Crystal & Symmetry & System & Theory & Calculated gap between filled and empty levels [eV] \\
\hline
Ge2Si & P3m1 & Sb substituting for Ge (site 3 of 8), 12.5% Sb & PW91 & 0.000 \\